Task: estimate the MACE-MPA-0 (machine-learned potential) result for ordered In0.4Ga0.6P0.8As0.2 (space group Imm2, no. 44).
Answer: θ_D^el 326.6 K

Task: estimate the r2SCAN result for RbCdSbBr3Cl3 (space group P1).
Answer: θ_D^el 118.5 K

Q: What does PET-OMAD-S (machine-learned potential) give for Cu12AlAg3 (space group Immm, no. 71)?
A: The θ_D^el is 316.4 K.

Q: What does PBEsol give for ScPdAg (space group Cmcm, no. 63)?
A: The θ_D^el is 279.8 K.

Task: estimate the PET-OMAD-S (machine-learned potential) result for ordered Ge2.5Si1.5C (space group Imm2, no. 44).
Answer: θ_D^el 451.0 K

Task: estimate the PBEsol result for AgCdAlTe3 (space group Cm).
Answer: θ_D^el 177.9 K

Task: estimate the r2SCAN result for SrCaGe (space group P4/nmm, no. 129).
Answer: θ_D^el 256.1 K

Task: estimate the PBEsol result for YSiO (space group R-3m, no. 166).
Answer: θ_D^el 512.8 K

Task: estimate the PET-OMat-S (machine-learned potential) result for Rh3Co2Al5 (space group P2/m, no. 10).
Answer: θ_D^el 505.9 K

Task: estimate the r2SCAN result for ordered Ba0.5Sr0.5HBr2 (space group Pm, no. 6).
Answer: θ_D^el 170.8 K

Q: What does PBEsol give for MgBiO3 (space group R-3, no. 148)?
A: The θ_D^el is 430.5 K.

Q: What does PET-OMat-S (machine-learned potential) give for ordered Sr0.5Ca0.5PdAg (space group Imm2, no. 44)?
A: The θ_D^el is 224.8 K.

Task: estimate the PET-MAD-S 1.6 (machine-learned potential) result for Sn2GeSi4C3 (space group Cm).
Answer: θ_D^el 495.8 K

Task: estimate the PET-OMAD-S (machine-learned potential) result for Pb2GeSe4 (space group Ama2, no. 40).
Answer: θ_D^el 132.5 K

Q: What does MACE-MPA-0 (machine-learned potential) give for RuSn3Pb5 (space group Amm2, no. 38)?
A: The θ_D^el is 106.2 K.

Task: estimate the PBEsol result for ordered Cd0.8Hg0.2Se0.2Te0.8 (space group Imm2, no. 44).
Answer: θ_D^el 157.3 K

Task: estimate the PBEsol result for Pt7Sn3 (space group C2/m, no. 12).
Answer: θ_D^el 240.9 K

Q: What does r2SCAN give for RbKZnGe (space group Amm2)?
A: The θ_D^el is 161.8 K.

Task: estimate the PBEsol result for K2ICl (space group P4/mmm).
Answer: θ_D^el 166.1 K

Q: What does r2SCAN give for ZrRh (space group Cmcm, no. 63)?
A: The θ_D^el is 316.9 K.
In the lab, ZrRh (phase not stated) shows a Debye temperature of 300 K (calorimetric).

Q: What does r2SCAN give for MnCoAlB2 (space group Amm2, no. 38)?
A: The θ_D^el is 763.2 K.

Task: estimate the PBEsol result for AuNi3Sn3 (space group Cm).
Answer: θ_D^el 259.7 K

Task: estimate the PBEsol result for FrCuAs (space group C2/m).
Answer: θ_D^el 138.2 K

Q: What does SevenNet-l3i5 (machine-learned potential) give for SrCaMgPBi (space group Cmc21, no. 36)?
A: The θ_D^el is 208.4 K.